{"formula": "SrCa3O4(010)", "sg": "C2/m", "case": "8.6 Å thick", "xc": "optB88-vdW", "remark": "doubtful", "electron affinity [eV]": 2.01}